Relaxed structures from a DFT study of interstitial O near the interface of SiO2 on Si3N4

They can include metastable forms and reference structures, such as a clean host or a free molecule. Learned potentials proposed many of the starting structures, and made any amorphous part.

A periodic cell (H22N162O151Si194, charge +1, net moment 1 μB), relaxed in HSE06:
529
Lattice="11.3 11.3 0 -11.3 11.3 0 0.0291 0.0511 25.4063" pbc="T T T"
O 1.606 5.895 0.01
O -2.856 8.727 0.009
O 6.268 10.128 0.134
Si 6.835 8.608 0.218
O -4.942 10.114 0.156
O -2.298 5.934 0.304
Si -4.414 8.581 0.254
Si -8.074 9.7 0.299
Si 3.214 9.849 0.341
O 10.47 10.549 0.312
O -0.86 10.554 0.329
Si 1.143 8.04 0.414
O -2.301 17.179 0.364
N 1.793 17.772 0.352
N -0.594 19.153 0.418
N -0.528 7.854 0.55
Si -1.647 2.208 0.659
Si -1.664 13.64 0.678
O -0.138 2.822 0.797
O 4.936 5.9 0.809
N -7.097 8.345 0.812
N 4.069 8.357 0.803
O 5.016 17.201 0.788
Si 1.178 1.822 0.93
N 1.678 20.559 0.871
N 1.657 9.572 1
O -0.201 14.288 0.969
N -7.487 11.102 1.08
N 3.837 11.222 1.135
Si 1.161 13.352 1.084
Si -5.196 16.098 1.082
Si 6.147 16.084 1.083
Si 3.544 3.575 1.169
N -2.922 3.098 1.32
Si -5.758 10.874 1.29
Si 5.55 10.925 1.304
N -3.014 14.457 1.282
Si 3.493 15.139 1.349
Si -1.33 6.588 1.411
Si -1.299 17.911 1.401
O -8.677 13.59 1.469
Si 1.417 5.581 1.576
N -5.008 12.306 1.638
N 6.317 12.339 1.656
O 2.565 13.853 1.715
N -6.173 14.751 1.691
N 5.107 14.811 1.737
N -4.677 7.936 1.839
N 6.566 7.949 1.795
Si -0.737 11.2 1.844
N 9.278 12.148 1.815
N -2.038 12.255 1.781
N -0.212 5.337 1.938
Si 10.603 11.075 1.874
N 1.622 7.222 2.017
Si -3.525 12.944 2.046
N -0.096 16.828 2.011
Si 1.53 17.443 1.975
N 2.684 4.668 2.143
Si 7.821 12.906 2.102
N 0.673 0.811 2.186
N 0.669 12.198 2.229
N -4.163 5.273 2.427
Si -6.266 8.397 2.379
Si 4.981 8.421 2.352
N 2.729 16.28 2.35
N -4.233 16.595 2.436
Si 1.31 20.487 2.568
Si 1.264 9.622 2.667
Si -5.757 13.425 2.737
Si 5.559 13.475 2.743
Si -3.232 3.896 2.815
N -6.079 10.035 2.811
N 5.217 10.047 2.805
Si -3.275 15.227 2.811
N -0.324 21.033 2.85
N -2.148 7.087 2.9
N -0.4 9.945 2.93
Si -7.528 10.997 2.876
Si 3.829 11.091 2.931
Si -3.935 18.237 2.933
N -2.178 18.416 2.875
H -1.021 20.303 2.938
Si -3.909 6.91 2.966
H -1.022 9.151 3.018
N 1.411 7.896 3.144
N 1.485 18.846 3.081
H 3.678 6.795 3.441
N -4.211 13.857 3.406
N 7.113 13.86 3.426
Si -0.332 4.579 3.479
N -8.909 10.175 3.503
Si -0.323 15.946 3.465
H 3.621 18.182 3.491
N 2.448 10.347 3.619
N -6.989 12.556 3.623
N 0.872 3.389 3.7
N -6.892 7.476 3.697
N 4.344 7.517 3.675
N 4.363 12.605 3.681
N 0.877 14.758 3.749
N -1.814 15.174 3.738
Si 0.704 1.651 3.782
N -1.809 3.838 3.792
Si 2.386 4.185 3.752
Si 0.706 13.037 3.86
Si 2.386 15.563 3.861
H -1.556 1.902 4.118
H -1.57 13.228 4.126
N -0.838 1.261 4.417
N 2.444 5.686 4.53
Si -1.641 6.726 4.534
N -0.835 12.634 4.476
Si -1.667 18.037 4.516
N -0.109 6.031 4.559
N -4.469 7.379 4.585
N 6.799 7.402 4.551
N -0.156 17.328 4.642
Si 1.365 6.933 4.705
N 2.404 16.984 4.748
Si 1.336 18.236 4.732
N 3.413 3.528 4.938
N -9.342 12.433 4.867
N 1.963 12.533 4.962
N 3.456 14.864 4.998
N -2.843 5.572 5.126
Si 5.222 7.239 5.136
Si -9.405 10.709 5.088
Si -7.785 13.159 5.085
Si 3.55 13.21 5.138
N -2.89 16.873 5.089
Si -6.053 7.214 5.169
Si 1.919 10.822 5.203
H -3.868 13.763 5.2
H 7.424 13.772 5.222
Si -2.277 4.034 5.492
Si -2.279 15.35 5.46
N 0.342 10.463 5.696
N 0.325 21.711 5.659
N -2.018 7.795 5.838
Si -1.019 11.646 5.797
Si 10.281 11.607 5.767
N -2.064 19.097 5.824
Si 3.28 5.016 5.859
Si -3.506 6.867 5.93
Si -3.541 18.168 5.896
N 4.833 5.69 5.971
N -3.229 14.026 5.957
N 8.061 14.024 5.985
Si 3.312 16.315 5.973
N 4.875 16.981 6.032
N 1.887 7.682 6.174
N -8.226 10.146 6.228
N 1.856 19.01 6.219
N 3.073 10.17 6.3
N -2.372 10.698 6.271
N 8.913 10.692 6.269
H -0.453 5.036 6.408
H -5.746 10.685 6.404
H 5.557 10.681 6.441
H -0.495 16.37 6.391
N 5.056 8.297 6.532
N -6.233 8.289 6.554
N -1.125 4.331 6.673
N -7.132 12.843 6.657
N 4.193 12.856 6.708
N -1.156 15.656 6.669
Si -7.943 8.531 6.8
Si 3.36 8.539 6.799
Si -2.005 9.102 6.89
Si -2.017 20.393 6.884
Si -7.02 11.139 6.954
Si 4.298 11.156 7.007
N -0.568 0.856 7.3
N 2.247 5.167 7.274
N -0.584 12.176 7.342
N -4.289 6.569 7.4
Si 0.335 10.668 7.409
N 2.292 16.482 7.383
Si -5.54 16.584 7.392
Si 5.8 16.586 7.443
N -4.33 17.865 7.363
Si 0.351 21.939 7.367
Si -3.834 13.808 7.545
Si 7.467 13.798 7.574
N -5.249 14.86 7.612
Si 1.832 6.788 7.715
N -3.606 9.176 7.723
N 7.686 9.169 7.729
Si -3.322 10.913 7.742
Si 7.977 10.904 7.749
N 6.07 14.859 7.671
Si 1.834 18.104 7.748
Si 6.319 8.147 7.837
Si -4.973 8.149 7.852
N -0.543 9.295 7.947
N -4.508 12.186 7.901
N 6.795 12.182 7.934
N -0.548 20.586 7.936
N -9.671 11.51 8.124
Si -6.626 13.856 8.058
Si 4.682 13.869 8.116
N 1.622 11.534 8.156
N 0.589 3.16 8.26
Si -1.041 3.798 8.259
N 3.161 7.686 8.306
N 0.578 14.484 8.268
Si -1.058 15.122 8.252
N 3.172 19.001 8.327
Si 0.532 1.495 8.399
Si 0.527 12.824 8.429
N -2.365 2.72 8.514
N -2.382 14.036 8.509
Si 1.963 4.076 8.579
Si 1.957 15.378 8.639
N -7.087 10.855 8.68
N 4.216 10.867 8.725
N 4.877 5.55 8.812
N -8.033 14.402 8.846
N 0.582 6.955 8.905
N 3.259 14.393 8.894
N 4.912 16.855 8.857
N 0.584 18.258 8.937
N -2.429 11.18 9.182
N 8.883 11.161 9.181
Si -5.641 11.683 9.22
Si 0.246 8.607 9.289
Si 5.667 11.689 9.26
Si 0.234 19.912 9.291
Si -6.997 7.028 9.444
Si 4.297 7.022 9.429
N 5.613 8.154 9.446
Si -8.71 10.976 9.417
Si 2.588 10.986 9.443
N -5.679 8.161 9.46
N -1.068 4.866 9.595
Si -1.896 12.776 9.581
Si 9.412 12.756 9.582
N -1.085 16.18 9.598
H -6.047 16.28 9.56
H 5.287 16.304 9.619
N -6.21 13.175 9.677
N 5.095 13.177 9.73
N 1.695 9.552 9.855
N 1.688 20.857 9.851
N -0.208 1.269 9.958
N -0.216 12.587 9.981
N 1.736 4.864 10.109
H -1.898 4.819 10.165
Si 0.262 5.753 10.187
H -1.917 16.128 10.166
N 1.709 16.145 10.168
Si 0.248 17.053 10.206
N 6.475 10.648 10.294
N -4.839 10.665 10.287
Si -7.74 13.609 10.386
Si 3.556 13.605 10.431
N -8.892 12.305 10.643
Si -3.254 11.196 10.673
Si 8.061 11.173 10.674
N 2.401 12.301 10.68
Si 5.875 9.138 10.835
Si -5.428 9.153 10.839
N -0.387 8.675 10.878
N -0.394 19.991 10.883
N 3.876 6.499 11.019
H -2.492 7.032 11.032
N -2.862 12.891 10.977
N 8.443 12.871 10.973
N 3.868 17.8 11.033
H -2.495 18.346 11.026
Si 2.937 5.029 11.322
Si 0.654 0.863 11.361
Si 0.644 12.162 11.383
Si 2.929 16.331 11.355
Si 1.179 9.21 11.456
Si 1.178 20.517 11.452
N -7.632 14.782 11.684
N 3.659 14.782 11.72
N -0.112 6.255 11.825
Si -1.318 7.533 11.759
N -0.128 17.564 11.838
Si -1.326 18.846 11.761
O 7.058 8.739 11.908
O -4.238 8.755 11.903
N -6.82 9.176 11.91
N 4.481 9.168 11.901
N -2.59 10.768 12.22
N 8.713 10.754 12.227
Si -7.531 7.644 12.316
Si 3.776 7.636 12.309
N -10.338 10.684 12.259
N 0.946 10.669 12.272
N 2.049 8.018 12.393
N 2.042 19.323 12.389
Si -2.219 12.48 12.488
Si 9.085 12.467 12.485
N -0.511 1.593 12.583
N -0.513 12.892 12.603
O 2.24 5.417 12.75
O 2.236 16.728 12.781
Si 1.167 6.619 12.929
O -5.698 16.031 12.926
O 5.591 16.039 12.936
Si 1.156 17.927 12.93
Si -3.85 9.942 12.989
Si 7.448 9.929 12.993
N -5.202 11.062 13.024
N 6.097 11.054 13.023
Si -6.78 14.831 13.238
N -1.679 8.156 13.31
Si -6.676 10.242 13.314
Si 4.621 10.233 13.305
Si 4.523 14.83 13.26
N -1.695 19.468 13.309
H -1.108 8.968 13.517
O -8.026 11.119 13.514
O 3.266 11.102 13.509
H -1.125 20.28 13.518
O -5.901 13.534 13.576
O 5.412 13.535 13.575
N 4.666 7.048 13.741
O 8.042 12.937 13.66
O -3.263 12.951 13.661
N -6.644 7.059 13.751
Si -9.589 10.749 13.785
Si 1.706 10.728 13.796
Si -5.294 5.965 13.908
O -3.847 6.753 13.878
Si -4.79 12.449 13.946
Si 6.513 12.44 13.943
Si -5.289 17.25 13.91
O -3.84 18.038 13.897
Si 0.111 1.882 14.126
Si 0.112 13.166 14.149
O 1.165 3.095 14.197
O 1.171 14.374 14.23
O 0.862 6.88 14.512
Si -2.883 7.936 14.506
O 0.84 18.194 14.506
Si -2.884 19.233 14.515
O 3.584 3.728 14.592
N -3.713 9.442 14.632
N 7.575 9.434 14.642
O -10.367 11.872 14.606
O 0.935 11.855 14.618
O 3.595 15.006 14.622
O 1.516 9.417 14.694
O 1.514 20.733 14.667
N -6.433 9.549 14.896
N 4.859 9.537 14.884
O -1.057 2.138 15.19
Si -6.777 7.924 15.243
Si 4.537 7.91 15.234
O -1.059 13.412 15.211
O -5.103 5.163 15.313
O -5.117 16.446 15.319
Si 2.236 3.289 15.41
Si 2.248 14.565 15.44
Si 1.552 8.012 15.473
O -4.894 11.832 15.458
O 6.399 11.826 15.455
Si 1.532 19.331 15.45
Si -4.989 10.192 15.616
Si 6.291 10.188 15.615
O 3.074 7.618 15.826
O 3.052 18.946 15.825
O -2.187 7.751 15.95
O -2.164 19.053 15.947
O -8.885 13.171 16.229
O -5.669 7.394 16.329
O 5.655 7.389 16.316
O 2.419 13.146 16.266
O 1.532 4.361 16.458
O 1.558 15.651 16.477
Si -4.971 5.963 16.706
Si -4.948 17.259 16.703
Si -1.065 1.981 16.79
O -0.792 5.795 16.823
Si -1.052 13.261 16.811
O -0.772 17.076 16.819
O 0.876 8.208 16.921
O 0.814 19.54 16.871
Si -2.005 6.779 17.224
O -5.079 9.954 17.227
O 6.148 9.958 17.223
O -2.541 12.844 17.206
O 8.749 12.839 17.166
Si -1.976 18.073 17.214
O 0.087 0.969 17.271
O -3.478 6.087 17.322
O 0.088 12.229 17.282
O -3.447 17.377 17.297
Si 0.207 4.66 17.391
Si -9.608 12.189 17.357
Si 1.692 12.169 17.398
Si 0.228 15.948 17.4
O -0.731 3.365 17.509
O 1.975 10.548 17.541
O -9.348 10.567 17.48
O -0.695 14.644 17.522
O 5.474 16.414 17.737
O -5.774 16.436 17.779
Si 1.199 20.547 18.093
Si 1.233 9.22 18.152
O -6.571 14.066 18.275
O 4.676 14.089 18.389
Si 7.965 13.071 18.547
Si -5.43 10.747 18.6
Si 5.824 10.757 18.599
Si -3.301 13.069 18.6
O 7.27 14.532 18.6
O -1.629 18.786 18.642
O -1.654 7.492 18.65
O -6.89 11.434 18.684
O -4.442 11.983 18.747
O 6.833 11.979 18.702
O -8.998 12.857 18.704
O -4 14.532 18.673
Si -5.486 15.183 18.737
Si 5.799 15.202 18.737
O -0.23 20.989 18.724
O -0.206 9.663 18.755
O 4.377 11.46 18.753
O 2.258 12.861 18.752
O 0.572 5.075 18.897
O 0.584 16.372 18.903
Si -7.421 12.922 19.045
Si 3.825 12.935 19.14
O 2.066 19.689 19.19
O 2.069 8.382 19.303
Si -1.33 8.811 19.549
Si -1.332 20.118 19.533
O 9.032 12.764 19.713
O 8.537 9.517 19.78
O -2.736 9.557 19.788
O -2.219 12.744 19.75
O -5.262 9.814 19.922
O 6.008 9.805 19.902
O -5.658 15.844 20.196
O 5.732 15.925 20.173
O 3.81 17.851 20.202
O 3.779 6.514 20.31
Si 0.725 4.898 20.49
Si 0.725 16.248 20.501
Si 2.478 18.756 20.47
Si 2.448 7.423 20.579
O -7.284 13.411 20.578
O 1.853 3.748 20.662
O 3.918 13.392 20.685
O 1.824 15.088 20.739
Si 7.331 9.791 20.838
Si -3.937 9.815 20.858
O 1.294 17.72 20.924
O 1.266 6.362 20.978
O -0.698 20.023 21.037
Si 4.78 5.527 21.134
O -0.71 8.684 21.059
Si 4.816 16.904 21.071
Si 8.921 12.244 21.238
O -0.647 4.438 21.281
Si -2.32 12.234 21.282
O -0.661 15.816 21.288
Si -8.177 14.43 21.443
O -3.639 11.287 21.517
O 7.628 11.268 21.486
Si 3.124 14.525 21.515
O 10.198 11.329 21.609
O -1.074 11.281 21.691
O 2.85 19.743 21.712
O 2.791 8.333 21.892
O 3.932 4.436 22.027
O 5.758 6.421 22.032
O -5.547 6.533 21.976
O -4.035 8.677 22.008
O 7.184 8.654 21.986
O 8.876 13.662 22.032
O 3.98 15.829 21.957
O -2.327 13.655 22.065
Si -0.485 21.23 22.125
Si -0.494 9.855 22.182
Si -1.297 3.464 22.441
O 1.088 21.548 22.378
O 1.066 10.116 22.514
Si -1.269 14.829 22.462
O -8.699 13.463 22.612
O 2.655 13.749 22.829
O -0.099 2.508 22.944
Si -4.501 7.369 22.863
Si 6.755 7.36 22.877
O -0.021 13.985 23.025
Si 2.168 20.492 22.958
Si 2.186 9.148 23.147
O -3.239 6.413 23.232
O -3.238 17.797 23.3
Si 1.378 2.636 23.521
O 1.556 4.305 23.541
O -1.18 9.295 23.528
O -1.204 20.725 23.479
O -1.952 4.28 23.687
Si 1.406 14.239 23.693
O -2.009 15.622 23.674
O 1.454 15.915 23.761
O 1.259 19.432 23.791
O 3.648 6.443 24.027
O 3.678 17.83 24.019
O -8.088 9.799 24.056
O 3.238 9.951 24.102
O 1.497 8.133 24.225
Si 2.645 5.197 24.332
Si -2.969 5.322 24.406
N -5.171 7.754 24.397
N 6.042 7.771 24.389
Si -2.99 16.659 24.435
Si 2.539 16.796 24.594
H 9.453 13.082 24.707
H -1.742 13.208 24.714
O 1.483 1.611 24.772
O 1.501 13.198 24.935
O 3.507 4.024 25.026
O -4.357 4.713 25.029
O -4.414 16.089 25.017
Si -6.584 7.145 25.135
Si 4.65 7.139 25.146
Si -1.321 9.189 25.122
Si -1.37 20.534 25.065
O 3.347 15.53 25.207
O 8.409 8.85 25.338
Si 1.065 19.283 25.38
